Within PBEsol + Landauer transport, an interstitial carbon impurity at a Σ5 [001](210) symmetric tilt boundary in RuAl (CsCl structure) (2.51 solute atoms per nm²) (remark: the same calculation in r2SCAN missed its lab check on pure metals' clean boundaries; may not be converged) is found to have an excess specific resistance relative to the clean boundary of 0.1 fΩ m², a resistance-area product of 1.80 fΩ m², an average reflection probability R of 70.7 % and a Landauer–Büttiker conductance per unit area of 0.3926 ×10¹⁵ S/m².

hydrogen at the symmetric [1̄11] tilt boundary Σ7 (321) of bcc molybdenum (interstitial, 5.38 solute atoms per nm²) was studied in PBEsol + Landauer transport (remark: the same calculation in r2SCAN missed its lab check on pure metals' clean boundaries; may not be converged), where its excess specific resistance relative to the clean boundary equals 0.043 fΩ m², its resistance-area product equals 0.782 fΩ m², its average reflection probability R equals 49.1 % and its Landauer–Büttiker conductance per unit area equals 0.6275 ×10¹⁵ S/m².

Co at the Σ5 (310)[001] symmetric tilt grain boundary in fcc Cu (substituting for Cu, 2.47 solute atoms per nm²) was studied in PBEsol + Landauer transport (remark: the same calculation in r2SCAN missed its lab check on pure metals' clean boundaries; the functionals differ widely on the added resistance; what a magnetic solute adds depends strongly on the functional; may not be converged), where its excess specific resistance relative to the clean boundary equals 0.176 fΩ m², its resistance-area product equals 0.327 fΩ m², its average reflection probability R equals 27.3 % and its Landauer–Büttiker conductance per unit area equals 0.8337 ×10¹⁵ S/m².

Within PBEsol + Landauer transport, Mn at the (101̄1)[12̄10] symmetric tilt grain boundary in hcp Ru (substituting for Ru, 1.52 solute atoms per nm²) (remark: the same calculation in r2SCAN missed its lab check on pure metals' clean boundaries; the functionals differ widely on the added resistance; what a magnetic solute adds depends strongly on the functional; the functionals differ on the solute's moment; may not be converged) is found to have an excess specific resistance relative to the clean boundary of 0.024 fΩ m², a resistance-area product of 0.307 fΩ m², an average reflection probability R of 33.2 % and a Landauer–Büttiker conductance per unit area of 1.079 ×10¹⁵ S/m².

O at the Σ5 (001) twist grain boundary in fcc Rh (substituting for Rh, 1.38 solute atoms per nm²) was studied in r2SCAN + Landauer transport (remark: this method missed its lab check on pure metals' clean boundaries; the solute changed the boundary's structure; may not be converged), where its excess specific resistance relative to the clean boundary equals 0.045 fΩ m², its resistance-area product equals 0.444 fΩ m², its average reflection probability R equals 51.4 % and its Landauer–Büttiker conductance per unit area equals 1.158 ×10¹⁵ S/m².

Sn substituting for Al at the Σ3 (112)[1-10] symmetric tilt grain boundary in CsCl-type NiAl (2.49 solute atoms per nm²) was studied in PBEsol + Landauer transport (remark: the same calculation in r2SCAN missed its lab check on pure metals' clean boundaries; may not be converged), where its excess specific resistance relative to the clean boundary equals 0.033 fΩ m², its resistance-area product equals 0.314 fΩ m², its average reflection probability R equals 24.8 % and its Landauer–Büttiker conductance per unit area equals 0.7897 ×10¹⁵ S/m².

Within r2SCAN + Landauer transport, substitutional Si on Cu sites at the θ-CuAl₂ (101)[010] symmetric tilt boundary (4.34 solute atoms per nm²) (remark: this method missed its lab check on pure metals' clean boundaries; a lower structure of the clean boundary exists; the solute hardly binds there; the solute's site lies off the boundary plane; may not be converged) is found to have an excess specific resistance relative to the clean boundary of 0.203 fΩ m², a resistance-area product of 0.871 fΩ m², an average reflection probability R of 46.0 % and a Landauer–Büttiker conductance per unit area of 0.5275 ×10¹⁵ S/m².

Within r2SCAN + Landauer transport, W at the Σ5 (310)[001] symmetric tilt grain boundary in fcc Ir (substituting for Ir, 1.07 solute atoms per nm²) (remark: this method missed its lab check on pure metals' clean boundaries; may not be converged) is found to have an excess specific resistance relative to the clean boundary of 0.044 fΩ m², a resistance-area product of 0.833 fΩ m², an average reflection probability R of 63.0 % and a Landauer–Büttiker conductance per unit area of 0.7564 ×10¹⁵ S/m².